Computed values

Formula, Symmetry, Case, Theory, Remark, Result
OH-terminated 4H-SiC(0001) (one OH per surface Si atom), -, "Al atom (bonded to 2 C and Cl, and to O of the surface) of intact adsorbed AlMe2Cl, areal coverage of 1.02 per square nanometer", r2SCAN ΔSCF on r2SCAN+rVV10 geometries, not checked against measurements; an idealized termination, shift in Al 2p3/2 binding energy from that of Al bonded to 2 C and Cl in gas-phase dimethylaluminum chloride (DMAC) -2.34 eV; initial-state part of the Al 2p3/2 shift (relative to Al bonded to 2 C and Cl in gaseous AlMe2Cl) -1.08 eV; final-state (screening) part of the Al 2p3/2 shift (relative to Al bonded to 2 C and Cl in gaseous AlMe2Cl) -1.26 eV
RhSi, P2_13, "freestanding 0.59-nm-diameter nanowire oriented along the [110] direction, Rh7Si7 per period, 14 atoms in total", PBEsol + non-self-consistent spin-orbit coupling on rescaled r2SCAN geometries, -, Fermi-level DOS per atom 0.656 states/(eV atom)
BN, F-43m, "O on N's site, charge 0, spin 1/2, about Td symmetry, nucleus: N with 4 B at 1.56 to 1.57 Å, 3.88 Å from the atom with the most spin, mean of 12 alike", PBEsol on HSE06 geometries, this charge is never the stable one; may not be the lowest state of this charge; not fully relaxed; the cell is far too small for this state, ¹⁴N isotropic hyperfine coupling constant 12.3 MHz; ¹⁴N anisotropic hyperfine constant b (A∥ = a + 2b) 0.00 MHz; e²Qq/h (¹⁴N) 0.04 MHz; local spin population from Voronoi analysis 0.004 electrons
TaN, P-6m2, "freestanding 0.57-nm-diameter nanowire oriented along the [10-10] direction, Ta6N6 per period, 12 atoms in total", r²SCAN, "magnetic here, unlike the bulk, perhaps spuriously; not relaxed again in its lowest spin state", mean bond-length relaxation (d_relaxed − d_ideal)/d_ideal from the ideal cut -5.6 %; largest center-to-center distance between atoms across the nanowire 5.1 Å
iPrOH adsorbed on amorphous SiO2 with 4.1 OH per nm², -, "adsorbed without dissociation, 0.69/nm²", RPBE-D3//r2SCAN+rVV10, "the same calculation in r2SCAN+rVV10 missed its lab check; one small patch, and a learned potential made the glass; the surface is metastable, as it has a lower form", "energy of adsorption, negative when adsorption is favorable -1.00 eV"
baddeleyite-type HfO2, -, "C_{O}-C_{O} associate, charge -1, spin 1/2, on the O site with 4 Hf at a mean 2.20 Å and the O site with 3 Hf at a mean 2.08 Å, about C1 symmetry, nucleus: Hf with 5 O at 2.03 to 2.46 Å and 2 C at 2.12 to 2.17 Å, 2.17 Å from the atom with the most spin", HSE, "hardly checked against measurements for such a metal; the orbital term is left out, and may be large; the isotropic part lacks core polarization", smallest-magnitude principal value of the ¹⁷⁷Hf hyperfine tensor -12.1 MHz; principal component of A(¹⁷⁷Hf) with the second-largest magnitude -12.3 MHz; ¹⁷⁷Hf A-tensor eigenvalue of largest magnitude -13.6 MHz
aqueous cleavage of the Si-Si bond of Si(OSiH3)3-SiH3 (a cluster model of silicon under its native oxide) by water, -, "microsolvated by 3 additional waters, in pure water, associative channel", ωB97M-V/SMD//B3LYP-D4, this method missed its lab check, "free energy of the pre-reaction complex with respect to the isolated reactants at 25 °C 30.6 kJ mol⁻¹; Gibbs energy change at 25 °C on going from the separated reactants to transition state 1 (Si-O formation accompanied by 2 H transfers) 95.2 kJ mol⁻¹; Gibbs free energy of the first intermediate (adduct) relative to the separated reactants at 25 °C 83.5 kJ mol⁻¹; Gibbs free energy of the second transition state (H transfer) relative to the separated reactants at 25 °C 86.2 kJ mol⁻¹; Gibbs energy ΔG of the 2nd intermediate (addition complex) relative to the infinitely separated reactants at 25 °C 75.4 kJ mol⁻¹; Gibbs energy of the third transition state relative to the separated reactants (Si-Si breaks and H transfer, 25 °C) 114.3 kJ/mol"
low-density amorphous InGaZnO4 (5.53 g/cm³), -, "Ga atom (bonded to 5 O; 3.87 Å from the defect) at an O vacancy holding one H (charge -1; as H on metal; the missing O was bonded to 1 In, 1 Ga and 2 Zn; nearest metals Zn at 1.9 Å, Ga at 1.9 Å, In at 2.3 Å, Zn at 2.4 Å and Ga at 3.5 Å)", r²SCAN, "not checked against measurements; a learned potential made the glass; it may ionize in a larger cell; metals trap two of the electrons, and in HSE06 such forms are almost never as stable as charge +1; without the cell's charged background, about 0.2 eV higher per unit of positive charge; with the core hole its sign may differ", initial-state ΔBE(Ga 1s) vs. the Ga mean in the defect-free film -0.38 eV; change in the atom's initial-state Ga 1s binding energy on introducing the defect 0.09 eV
reactant-complex minimum on the gas-phase potential energy surface for Si(CH3)3(OCH3) + SiF(OH)(OSiH3)2 → Si(CH3)3(OSiF(OSiH3)2) + CH3OH, -, singlet; second reactant: a molecular model of a silanol beside a fluoride; surface modeled: silica, ωB97X-D3(BJ), -, relative entropy at 298 K and 1 bar (vs. separated reactants) -186.5 J/(mol K); Hirshfeld charge of the first reactant fragment 0.12 e
gaseous BMe(AsH3), -, name: (arsine)(methyl)boron, ωB97M-V//ωB97X-D3(BJ), a ground state's spin is unsure, ground-state multiplicity 1
substitutional Ag on Ru sites at the Σ3 (112)[1-10] STGB in CsCl-structured RuAl, -, 1.15 solute atoms/nm², GGA-PBEsol, not checked against measurements; the solute's site lies off the boundary plane, "ΔE_seg, most stable site, referenced to the like site in bulk RuAl (negative for binding) -0.07 eV"
CuAl2, I4/mcm, "free-standing 1.12 nm thick (101) film, 18 atomic layers, both faces Al-terminated and cut 0.34 Å above the next Cu layer, 300 K, current along [1-1-1]", r²SCAN, not checked against measurements; partly reconstructed from the ideal cut, width-normalized ballistic conductance at ΔEF = -0.2 eV 8.49 G₀/nm; width-normalized ballistic conductance at ΔEF = -0.1 eV 7.94 G₀/nm; width-normalized ballistic conductance at ΔEF = +0.1 eV 8.46 G₀/nm; width-normalized ballistic conductance at ΔEF = +0.2 eV 9.07 G₀/nm
gas-phase protolysis Rh(C2H4)2(acac) + HCOOH → Rh(C2H4)2(HCOO) + Hacac, -, "Hacac: acetylacetone (enol), acac: acetylacetonate", transition-state theory with Eckart tunneling on PBE0-D3(BJ)//ωB97X-D3(BJ), the same calculation in ωB97M-V missed its lab check on rates, common logarithm of the high-pressure limiting rate coefficient in cm³ molecule⁻¹ s⁻¹ at 100 °C -14.3; common logarithm of the high-pressure limiting rate coefficient in cm³ molecule⁻¹ s⁻¹ at 200 °C -14.1; common logarithm of the high-pressure limiting rate coefficient in cm³ molecule⁻¹ s⁻¹ at 300 °C -14.1; common logarithm of the high-pressure limiting rate coefficient in cm³ molecule⁻¹ s⁻¹ at 400 °C -14.1
"GeH4/a-Si3N4 (4.3 NH2 nm⁻², 4.3 NH nm⁻²)", -, "adsorbed without dissociation, 0.86/nm²", RPBE-D3//r2SCAN+rVV10, "not checked against measurements; one small patch, and a learned potential made the glass; the surface is metastable, as it has a lower form", "energy of adsorption, negative when adsorption is favorable -0.36 eV"
gaseous Mo(acac)⁻, -, "quintet, anion of: (acetylacetonato)molybdenum", PBE0-D3(BJ)//ωB97X-D3(BJ), "the triplet is spin-contaminated, so the true gap may differ much; a ground state's spin is unsure", Eel(S = 1) − Eel(S = 2) 0.20 eV
gas-phase dissociative ionization e⁻ + RuCp(allyl)(CO) → Ru(allyl)(CO)⁺ + Cp + 2 e⁻, -, -, B2GP-PLYP-D3(BJ)//ωB97X-D3(BJ), not checked against measurements, thermochemical threshold at 0 K 11.65 eV
ferroelectric LiNbO3, -, Ge_{Nb}, DD-RSH-CAM, this charge state isn't settled, "closest germanium–oxygen distance, charge state +3 1.72 Å; distance of the Ge atom from the lattice site, charge +3 0.76 Å; closest germanium–oxygen distance, charge state +2 1.74 Å; distance of the Ge atom from the lattice site, charge +2 0.70 Å; closest germanium–oxygen distance, charge state -1 1.83 Å; distance of the Ge atom from the lattice site, charge -1 0.03 Å"
an O vacancy near the interface of amorphous Al2O3 on amorphous In3GaZn2O8, -, "2.6 Å into the amorphous In3GaZn2O8 from interface 1, at a site bonded to 3 In + 1 Zn", HISS, one site in one model; the glass itself may hold the carrier; the defect moves or rebonds away from this site; a lower structure may be missing; the same calculation in HSE06 missed its lab check, +2/0 CTL referenced to the VBM of amorphous In3GaZn2O8 2.68 eV
fluorine adatom on silicon (110) whose top-layer atoms each carry one hydrogen atom, -, surface concentration 0.80E14 cm-2, RPBE-D3//r2SCAN+rVV10, not checked against measurements; a bond of the surface opens, "energy of adsorption, negative when adsorption is favorable -3.33 eV; E_ads (vs. ½ F2) -2.35 eV"
amorphous In-Zn-O with In:Zn = 1:5, -, "Zn atom (bonded to 4 O; to 5 O without the defect; 2.41 Å from the defect) at interstitial H (charge +1; as a hydroxyl; nearest metals Zn at 2.4 Å, Zn at 2.5 Å, Zn at 2.6 Å, Zn at 2.6 Å and Zn at 2.7 Å)", r²SCAN, such values missed their lab check; a learned potential made the glass; includes a lasting rearrangement of the glass, zinc-67 quadrupolar coupling C_Q 18.7 MHz; ηQ 0.10
a-In–Ga–Zn–O with cation ratio In:Ga:Zn = 1:3:6, -, "Zn atom (bonded to 4 O at 1.92 to 2.00 Å), pristine structure from quench run 4", LAK on r2SCAN geometries, such values missed their lab check; a learned potential made the glass, zinc-67 quadrupolar coupling C_Q 14.2 MHz
C atom in an interstitial site of the asymmetric 70° (10 -6 -4 1)/(8 -6 -2 -9) GB in hcp Ru, -, "rank 69 among 94 sites, lowest MLIP energy first, solute density 0.99 nm⁻²", RPBE, not checked against measurements, segregation energy relative to the most stable bulk Ru site (negative = bound) -0.02 eV
gas-phase dissociative electron attachment e⁻ + Zr(iPr)Cl3 → ZrCl3⁻ + iPr, -, -, r2SCAN-D4//ωB97X-D3(BJ), not checked against measurements; a ground state's spin is unsure, thermochemical threshold at 0 K 1.21 eV
single Mo adatom on Ge-substituted Co(0001) (Ge in 1/4 of the top layer), -, -, RPBE, the same calculation in r2SCAN+rVV10 missed its lab check on metal adatoms; functionals disagree on its spin; the added element's arrangement is assumed, adsorption energy referenced to the isolated gas-phase atom (negative if bound) -2.847 eV
the gas-phase dissociation CH2SiMe3 → CH3Si(CH)(CH3)2 + H, -, parent molecule: trimethylsilylmethyl radical, B2GP-PLYP-D3(BJ)//ωB97X-D3(BJ), not checked against measurements, BDE at 0 K 4.33 eV
"Cu (110), bare", -, "inhibitor layer of butanethiol (bound by BuSH → C4H9S* + ½ H2), lateral cell area: 1.08 nm²", optB88-vdW//r2SCAN+rVV10, r2SCAN+rVV10 missed its lab check on layers' densities and losses, reaction energy per additional molecule on increasing the coverage from 5.6 to 6.5 nm⁻² 0.10 eV
F occupying the oxygen site in amorphous 1:3:2 In-Ga-Zn oxide, -, where the host O had one 1.87 Å bond to Ga and two bonds to In of 2.07 and 2.07 Å, HSE06 (relaxed in HSE06), "a learned potential made the glass; not checked against measurements; one site in one model; the ion has left its site, so it's more like an interstitial near a neutral vacancy", Ec − ε(1−/1+) -0.25 eV
chlorine segregated at the Mo(110)∥TiN(001) coincidence interface, -, "interfacial solute density of one atom per 0.84 nm², 12:10 surface cells in coincidence at 26.2°, TiN side strained by -1.9% and -4.1%", RPBE, "the same calculation in r2SCAN missed its lab check; an idealized interface, with no sites tried inside the TiN; the fracture surfaces are metastable", "Rice-Wang change in work of separation per solute atom, solute on the TiN fracture surface (negative if embrittling) -2.93 eV"
wurtzite-structure AlN with 20.8% of its cation sites occupied by B, -, "stress-free, single Al38B10N48 special quasirandom structure, lowest-barrier path found without constraints for polarization reversal in 48 formula units", GGA-PBEsol, not checked against measurements, polarization switching barrier 86.1 meV per formula unit
CH3O* on Ni-terminated δ-Ni2Si(100) (b < a < c), -, simulation cell of 1.05 nm² in the surface plane, rev-vdW-DF2, -, "Φ at 1.0 adsorbates per nm² 4.55 eV; q_Bader per adsorbate (average, 1.0 nm⁻²) -0.75 e; Φ at 2.9 adsorbates per nm² 3.96 eV; q_Bader per adsorbate (average, 2.9 nm⁻²) -0.76 e; Φ at 3.8 adsorbates per nm² 3.76 eV; q_Bader per adsorbate (average, 3.8 nm⁻²) -0.76 e"
Ga vacancy at the 180° domain wall on (21-30) in wurtzite GaN, -, "IDB* structure, kink-kink separation 2.5 cells, kink-mediated wall motion using the existing kinks, defect charge state q = -3, areal density 1/(87 Å²) on the wall", r2SCAN on r2SCAN+rVV10 geometries, "not checked against measurements; uncorrected for its images' field, which can attract the wall", "defect–wall interaction energy, with attraction counted as positive 0.581 eV; absolute value of the defect energy difference between the two domains 0.000 eV"
an isolated pair of neutral Mg and Sn atoms, -, "lowest electronic state found, the interaction energy over the bare nuclei's repulsion", scalar-relativistic r2SCAN, not checked against measurements, screening function at r = 1.1 Å 0.00860; screening function at r = 1.2 Å 0.00624; screening function at r = 1.3 Å 0.00462; screening function at r = 1.4 Å 0.00347; screening function at r = 1.5 Å 0.00261; screening function at r = 1.6 Å 0.00195